compound; system; functional; remark; defect formation energy E^f[X^q] for q = -2 [eV]
low-density amorphous InGaZnO₄ (mass density 5.53 g/cm³) containing an O_i defect; at a site where it rests at charge 0 as a peroxide ion, with O bonded to Zn at 2.00 Å, In at 2.16 Å, and O bonded to Zn at 2.06 Å, Zn at 2.11 Å, In at 2.28 Å, Fermi level at the conduction band minimum, against ½O2; DFT-r2SCAN; "a learned potential made the glass; not checked against measurements, and a related check on crystals missed; one site in one model; includes a lasting rearrangement of the glass"; -0.96